DFT results

With PBE+D3(BJ), we obtain for a sheet of Al2PCl (Pmn21) (1 layer) an electron affinity of 5.40 eV.
With r2SCAN+D3(BJ), we obtain for a nanosheet of 2H epsilon-gallium selenide (1 layer) an electron affinity of 3.59 eV. Measurements on GaSe (phase not stated) find an electron affinity of 3.35 eV.